Calculated properties

hybrid DFT (HSE06) gives interstitial H near the a-HfO₂/a-InGaZn₄O₇ interface (d = 3.9 Å from interface 2 into a-InGaZn₄O₇, bonding: 1 O (q = +1), 2 Zn (q = -1)) (remark: one site in one model; shallow levels aren't counted) a stable charge state q for any E_F in the a-InGaZn₄O₇ gap of 1 e.

hybrid DFT (HSE06) predicts that In_Al defect near the interface between amorphous Al₂O₃ and the amorphous InGaZn₄O₇ beneath it (interface 1, depth 0.2 Å into a-InGaZn₄O₇, 5 oxygen neighbors) (remark: one site in one model; shallow levels aren't counted) has a stable charge state q for any E_F in the a-InGaZn₄O₇ gap of 0.00 e.